r2SCAN predicts that EuPaIr$_2$ in Pmmn, No. 59 has an average net Bader charge per Eu atom of 1.24 e, an average net Bader charge per Pa atom of 1.64 e and an average net Bader charge per Ir atom of -1.44 e. r2SCAN gives SrCeAg$_2$F$_8$ in Pmmm, No. 47 an average net Bader charge per Ag atom of 0.85 e, an average net Bader charge per Sr atom of 1.73 e, an average net Bader charge per Ce atom of 2.63 e and an average net Bader charge per F atom of -0.76 e. r2SCAN+rVV10 predicts that Y8CP3Te4 in R-3m has an average net Bader charge per Y atom of 1.76 e, an average net Bader charge per C atom of -2.38 e, an average net Bader charge per P atom of -2.05 e and an average net Bader charge per Te atom of -1.39 e. r2SCAN gives SrNiSiN in P4/nmm, No. 129 an average net Bader charge per Sr atom of 1.47 e, an average net Bader charge per Ni atom of -0.46 e, an average net Bader charge per Si atom of 1.09 e and an average net Bader charge per N atom of -2.11 e. r2SCAN predicts that monoclinic Ag2RuF6 in #12 has an average net Bader charge per Ag atom of 0.84 e, an average net Bader charge per Ru atom of 2.19 e and an average net Bader charge per F atom of -0.65 e. r2SCAN+U gives Co(SO4)2 in P1 an average net Bader charge per Co atom of 1.88 e, an average net Bader charge per S atom of 4.10 e and an average net Bader charge per O atom of -1.26 e. r2SCAN gives BaPd$_5$Bi$_3$ in Cmcm, No. 63 an average net Bader charge per Ba atom of 1.34 e, an average net Bader charge per Pd atom of -0.38 e and an average net Bader charge per Bi atom of 0.19 e. r2SCAN predicts that Y$_2$IrZn in Fm-3m, No. 225 has an average net Bader charge per Y atom of 1.60 e, an average net Bader charge per Ir atom of -2.38 e and an average net Bader charge per Zn atom of -0.83 e. r2SCAN+U+rVV10 predicts that Ra2MnCl6 in P21/c has an average net Bader charge per Ra atom of 1.66 e, an average net Bader charge per Mn atom of 1.44 e and an average net Bader charge per Cl atom of -0.79 e. r2SCAN predicts that Hf$_2$Ni$_6$Pt in C2/m, No. 12 has an average net Bader charge per Hf atom of 1.72 e, an average net Bader charge per Ni atom of -0.37 e and an average net Bader charge per Pt atom of -1.23 e. r2SCAN predicts that Ca$_2$Zn$_4$In$_3$Al in P-4m2, No. 115 has an average net Bader charge per Ca atom of 1.40 e, an average net Bader charge per Zn atom of -0.46 e, an average net Bader charge per In atom of -0.47 e and an average net Bader charge per Al atom of 0.45 e. r2SCAN gives Mg$_2$InSn$_3$ in Cmmm, No. 65 an average net Bader charge per Mg atom of 1.47 e, an average net Bader charge per In atom of -0.11 e and an average net Bader charge per Sn atom of -0.94 e. r2SCAN+U gives NaCoScCl6 in P-31c an average net Bader charge per Na atom of 0.90 e, an average net Bader charge per Co atom of 1.29 e, an average net Bader charge per Sc atom of 2.03 e and an average net Bader charge per Cl atom of -0.70 e. r2SCAN gives Sr$_3$Pd$_4$Ga$_4$ in I-43m, No. 217 an average net Bader charge per Sr atom of 1.37 e, an average net Bader charge per Pd atom of -0.94 e and an average net Bader charge per Ga atom of -0.09 e. r2SCAN predicts that V$_4$Al$_2$CN in P-3m1, No. 164 has an average net Bader charge per V atom of 0.99 e, an average net Bader charge per Al atom of -0.25 e, an average net Bader charge per C atom of -1.75 e and an average net Bader charge per N atom of -1.71 e. r2SCAN+rVV10 predicts that CsK2AcCl6 in P21/c has an average net Bader charge per Cs atom of 0.88 e, an average net Bader charge per K atom of 0.87 e, an average net Bader charge per Ac atom of 2.26 e and an average net Bader charge per Cl atom of -0.81 e. r2SCAN gives LaPdIn in P-62m, No. 189 an average net Bader charge per La atom of 1.44 e, an average net Bader charge per Pd atom of -1.23 e and an average net Bader charge per In atom of -0.20 e. r2SCAN gives BaRu$_4$Sb$_{12}$ in Im-3, No. 204 an average net Bader charge per Ba atom of 1.27 e, an average net Bader charge per Ru atom of -0.51 e and an average net Bader charge per Sb atom of 0.06 e. r2SCAN gives BaIrSi$_2$ in C222$_1$, No. 20 an average net Bader charge per Ba atom of 1.20 e, an average net Bader charge per Ir atom of -1.79 e and an average net Bader charge per Si atom of 0.29 e. r2SCAN gives CeHg$_3$ in P6$_3$/mmc, No. 194 an average net Bader charge per Ce atom of 1.53 e and an average net Bader charge per Hg atom of -0.51 e. r2SCAN gives Y$_3$Ni$_8$Al in R3m, No. 160 an average net Bader charge per Y atom of 1.52 e, an average net Bader charge per Ni atom of -0.66 e and an average net Bader charge per Al atom of 0.71 e. r2SCAN+rVV10 gives Ca3S2Cl2 in C2/m an average net Bader charge per Ca atom of 1.54 e, an average net Bader charge per S atom of -1.48 e and an average net Bader charge per Cl atom of -0.83 e. r2SCAN predicts that Y$_3$Ru$_3$Ga in Cmcm, No. 63 has an average net Bader charge per Y atom of 1.57 e, an average net Bader charge per Ru atom of -1.48 e and an average net Bader charge per Ga atom of -0.27 e. r2SCAN predicts that Li$_2$OsO$_4$ in P-1, No. 2 has an average net Bader charge per Li atom of 0.90 e, an average net Bader charge per Os atom of 2.53 e and an average net Bader charge per O atom of -1.08 e.